Simulation summary

[r²SCAN+D3(BJ)] NbS7SeW3 [P3m1], antimony atom occupying a sulfur lattice site (site 1 of 7), substituted fraction x = 1/21 (remark: doubtful: the average over energy may be far from the value at the Fermi level itself, and can even change the other way): density of states within about 0.4 eV of the Fermi energy = 0.188 states/eV per atom
[DFT (LDA)] CN3Ta2W2 [Cmm2], niobium atom occupying a tungsten lattice site, substituted fraction x = 1/8 (remark: doubtful): density of states within about 0.4 eV of the Fermi energy = 0.188 states/eV per atom
[DFT-r2SCAN] Ag3Li [P63/mmc], neutral interstitial lithium, 24-atom supercell at +3% (0001) epitaxial strain (remark: doubtful): density of states within about 0.4 eV of the Fermi energy = 0.230 states/eV per atom
[DFT-PBE] CSi7 [R3m], hydrogen atom occupying a carbon lattice site, substituted fraction x = 1/4 (remark: doubtful: the average over energy may be far from the value at the Fermi level itself, and can even change the other way): density of states within about 0.4 eV of the Fermi energy = 0.079 states/eV per atom